DFT results

compound & space group & case & theory & displacement of the primary knock-on atom from its lattice site at 270.34 fs [Å] \\
\hline
silicon carbide & #186 & C PKA, 4H polytype, on one of the polytype's inequivalent sites, bonded to 4 Si, 192-atom cell at 0 K, kicked about 3° off [10-10], 59° from pointing at a bonded neighbour, on a line that passes 0.7 Å from the Si atom 3.5 Å ahead, one trajectory after a recoil of 32.6 eV & r2SCAN molecular dynamics & 5.90 \\